Calculated properties

Sr2ZnAl6 (C2/m)
functional: GGA-PBEsol
density of states within about 0.2 eV of the Fermi level: 0.372 states/eV per atom
shear modulus (Hill average): 34.90 GPa
Young's modulus (Hill average): 86.56 GPa
Poisson's ratio (Hill average): 0.240
longitudinal speed of sound in a polycrystal: 5.388 km/s
transverse speed of sound in a polycrystal: 3.152 km/s

Nb5In (P4/mmm)
functional: AM05
density of states within about 0.2 eV of the Fermi level: 0.771 states/eV per atom